Calculated properties

crystal & system & functional & Mg charge in Knizia's intrinsic atomic orbital scheme [e] & intrinsic atomic orbital charge on the catecholate ligand [e] & mean IAO partial charge on the H₂O ligands [e] & IAO charge on the most positive H [e] \\
\hline
aqueous [Mg(C6H4O2)(H2O)4] & octahedral, singlet, ligand bound by 2 phenolic O; ligand, in any protonation state: catecholate & ωB97M-V/SMD//B3LYP-D4 with no outer waters & 1.65 & -1.84 & 0.05 & 0.432 \\